We ran HSE06 on an In dangling bond (backed by two P and one O) with Ge in place of the In near the interface of Al2O3 on In-terminated InP(001) (0.4 Å inside InP from interface 1, the cation-terminated top InP (001) surface capped by Al2O3) (remark: one site in one model; shallow levels aren't counted) and found that its stable charge across the gap of InP is 0.00 e. When H_i near the HfO2/InP(001) interface with In termination (4.5 Å into the InP from interface 2, the lower cation-terminated (001) face of InP against HfO2, bonded to 1 H at charge +1, bonded to 1 In at charge -1) is calculated with HSE06 (remark: one site in one model; shallow levels aren't counted; the defect moves or rebonds away from this site; its depth differs with its charge), the stable charge across the gap of InP is 1 e.